Within HSE06@PBE, the (010) surface of monoclinic GeSi2N4 [P21/m, no. 11] (5.9 Å thick film) is found to have an EA of 4.10 eV.